Calculated properties

Calculations on K2LuAgI6 [Fm-3m] with DFT (PBEsol) yield a formation energy of -1.29 eV/atom.
With RPBE, we obtain for Co2NiSi6 [Immm] (remark: doubtful: it includes the strain energy of another functional's geometry) a formation energy of -0.40 eV/atom.
With PBE+U, we obtain for LiHoMn2F8 [I422] a formation energy of -3.46 eV/atom.
With SevenNet-l3i5 (machine-learned potential), we obtain for NbP [Fm-3m] a formation energy of -0.74 eV/atom.
With PET-OMat-S (machine-learned potential), we obtain for Zr3Ag3In2 [Pmm2] (remark: doubtful: it relaxed to a cell whose proportions differ from the given one's by over 8%) a formation energy of -0.07 eV/atom.
Calculations on Mo4S7Se [P3m1] with SevenNet-l3i5+D3(BJ) (machine-learned potential) yield a formation energy of -0.97 eV/atom.
Calculations on Ta3C2 [P63/mmc] with DFT (PBEsol) yield a formation energy of -0.38 eV/atom.
With PET-MAD-S 1.6 (machine-learned potential), we obtain for W3AgS3 [P63/m] a formation energy of -0.27 eV/atom.
With PET-MAD-S 1.6 (machine-learned potential), we obtain for HfTa2Nb3C6 [Cm] a formation energy of -0.80 eV/atom.
With DFT (PBE), we obtain for BaCr2Sb2S [P4/mmm] (remark: doubtful: it includes the strain energy of another functional's geometry) a formation energy of -0.58 eV/atom.
Calculations on Fe2RuPb [Fm-3m] with DFT (PBEsol) yield a formation energy of 0.55 eV/atom.
With DFT (PBEsol), we obtain for NiAl2 [Fm-3m] a formation energy of -0.44 eV/atom.
Calculations on Pt4GeSi [P-6m2] with DFT (r2SCAN) (remark: doubtful: it includes the strain energy of another functional's geometry) yield a formation energy of -0.31 eV/atom.
Calculations on Zr6BSnSi [P-6] with PET-OMat-S (machine-learned potential) yield a formation energy of -0.54 eV/atom.
Calculations on Sn2S2SeTe [P3m1] with PBE+D3(BJ) yield a formation energy of -0.16 eV/atom.
Calculations on SrZnAl2As [P3m1] with LAK (remark: doubtful: it includes the strain energy of another functional's geometry) yield a formation energy of -0.28 eV/atom.